Calculated properties

With PET-OMat-S (machine-learned potential), we obtain for SnGeSi6 (R3) an enthalpy of formation of 0.2 eV per atom.
With vdW-DF3-opt2, we obtain for the Sr-Pt-Pd compound Sr₂PtPd₃ (R3̄m, No. 166) an enthalpy of formation of -0.7 eV per atom.
With HSE06 hybrid DFT, we obtain for Sc₆BiSb₃Te₂ (C2, No. 5) an enthalpy of formation of -1.2 eV per atom.
With r2SCAN meta-GGA, we obtain for Ga₆P₃NSb₂ (Cm, No. 8) an enthalpy of formation of -0.2 eV per atom.